Within r²SCAN, trigonal TlGa(BO3)2 (space group P312, No. 149) is found to have a formation energy of -2.0 eV atom⁻¹.
Within r2SCAN+rVV10, rhombohedral GeSe (space group R-3m, No. 166) is found to have a formation energy of -0.2 eV atom⁻¹. Measurements on GeSe (Pnma) find a formation enthalpy of -50.3 kJ/mol (298.15 K, fluorine combustion calorimetry).
Within r²SCAN, hexagonal Zr5Ge3B (space group P63/mcm, No. 193) is found to have a formation energy of -0.9 eV atom⁻¹.
orthorhombic SbI (space group Pnma, No. 62) was studied in vdW-DF-cx, where its formation energy equals -0.1 eV atom⁻¹.
Within r²SCAN, Ba2Mn2SbAsF2 (space group Pmma) is found to have a formation energy of -2.1 eV atom⁻¹.
cubic MnNi3N (space group Pm-3m, No. 221) was studied in r²SCAN, where its formation energy equals -0.1 eV atom⁻¹.
Within r2SCAN+rVV10, LiAgO2 (space group Pnma) is found to have a formation energy of -0.9 eV atom⁻¹.
Within PBEsol, hexagonal Hf3AsSe3 (space group P63/m, No. 176) is found to have a formation energy of -1.2 eV atom⁻¹.
Within r2SCAN+rVV10, trigonal Li4CaSn4Te7 (space group P3m1, No. 156) is found to have a formation energy of -0.8 eV atom⁻¹.
hexagonal Li3RhPd2 (space group P-6m2, No. 187) was studied in r²SCAN, where its formation energy equals -0.3 eV atom⁻¹.
Within r²SCAN, Na3H(OH)2 (space group C2) is found to have a formation energy of -1.1 eV atom⁻¹.
tetragonal GeP was studied in PBEsol, where its formation energy equals 0.0 eV atom⁻¹. Experimentally, GeP (C2/m) has a formation enthalpy of -21 kJ/mol, or -0.109 eV/atom (298.15 K).
orthorhombic Zr8Ti2Sb7 (space group Pnnm, No. 58) was studied in r²SCAN, where its formation energy equals -0.8 eV atom⁻¹.
Within r²SCAN, tetragonal SrPbMgS4 (space group I-4, No. 82) is found to have a formation energy of -1.2 eV atom⁻¹.
monoclinic K2(OH)Br (space group P21/m, No. 11) was studied in r2SCAN+rVV10, where its formation energy equals -1.7 eV atom⁻¹.
orthorhombic RbAu (space group P212121, No. 19) was studied in r²SCAN, where its formation energy equals -0.3 eV atom⁻¹.
Within rev-vdW-DF2, Na5H3O (space group Cm) is found to have a formation energy of -0.6 eV atom⁻¹.
trigonal Cu3TeI (space group P-3m1, No. 164) was studied in r2SCAN+rVV10, where its formation energy equals -0.1 eV atom⁻¹.
Within r²SCAN, LiIn(TeO3)2 (space group P3) is found to have a formation energy of -1.4 eV atom⁻¹.
Within r2SCAN+U, pyrochlore Mn2In2O7 is found to have a formation energy of -1.9 eV atom⁻¹.
rhombohedral Y3H2Te3 (space group R-3m, No. 166) was studied in r2SCAN+rVV10, where its formation energy equals -1.3 eV atom⁻¹.
elpasolite Cs2KScCl6 (space group Fm-3m, No. 225) was studied in r2SCAN+rVV10, where its formation energy equals -2.5 eV atom⁻¹.
matlockite-type CaHBr was studied in rev-vdW-DF2, where its formation energy equals -1.4 eV atom⁻¹.
monoclinic K3BC2N2 (space group Cm, No. 8) was studied in r²SCAN, where its formation energy equals -0.2 eV atom⁻¹.
AgCu2PSe4 (space group Pmn21) was studied in r²SCAN, where its formation energy equals -0.2 eV atom⁻¹.
Within PBEsol, trigonal SbSe2 (space group P-3m1, No. 164) is found to have a formation energy of -0.2 eV atom⁻¹.
rhombohedral Sr3SnSe4 (space group R3m, No. 160) was studied in r2SCAN+rVV10, where its formation energy equals -1.9 eV atom⁻¹.
Within r²SCAN, tetragonal Zr4H5 (space group P-42m, No. 111) is found to have a formation energy of -0.5 eV atom⁻¹.
Within r2SCAN+rVV10, orthorhombic WOSCl2 (space group Imm2, No. 44) is found to have a formation energy of -1.3 eV atom⁻¹.
Within r²SCAN, monoclinic LiBH4 (space group Cc, No. 9) (nonmagnetic calculation) is found to have a formation energy of -0.4 eV atom⁻¹. When LiBH4 (Pnma) is measured, the formation enthalpy is -184.7 kJ/mol (298 K).
Within PBEsol, tetragonal Tm4RhHg3 (space group P4/mmm, No. 123) is found to have a formation energy of -0.7 eV atom⁻¹.
tetragonal Li2HgSnTe4 (space group I-42m, No. 121) was studied in r2SCAN+rVV10, where its formation energy equals -0.6 eV atom⁻¹.